baddeleyite-type hafnium oxide, Li-In pair (Liᵢ–In_Hf), ground-state structure at each charge state q by HSE06 hybrid DFT (remark: the supercell may bias an open shell's anisotropy; not checked against measurements) → ε(+1/0) − E_VBM at ΔV/V = -1.5% (hydrostatic) 0.307 eV, ε(+1/0) − E_VBM at ΔV/V = +1.5% (hydrostatic) 0.348 eV, thermodynamic transition level ε(+1/0) relative to the valence band maximum under -2% biaxial strain in the (001) plane 0.337 eV, thermodynamic transition level ε(+1/0) relative to the valence band maximum under +2% biaxial strain in the (001) plane 0.385 eV, thermodynamic transition level ε(+1/0) relative to the valence band maximum, uniaxial stress along [100] giving -1% strain 0.321 eV, thermodynamic transition level ε(+1/0) relative to the valence band maximum, uniaxial stress along [100] giving +1% strain 0.332 eV
silicon, Te-Sn pair (Te_Si–Sn_Si), ground-state structure at each charge state q by HSE06 hybrid DFT → ε(+1/0) − E_VBM at ΔV/V = -1.5% (hydrostatic) 1.008 eV, ε(+1/0) − E_VBM at ΔV/V = +1.5% (hydrostatic) 1.046 eV, charge transition level ε(+1/0) relative to the VBM at -2% biaxial strain in the (001) plane, most favorable defect orientation 0.864 eV, (+1/0) charge transition level above the VBM at -1% strain under uniaxial stress along [110], most favorable defect orientation 0.932 eV, (+1/0) charge transition level above the VBM at +1% strain under uniaxial stress along [110], most favorable defect orientation 0.972 eV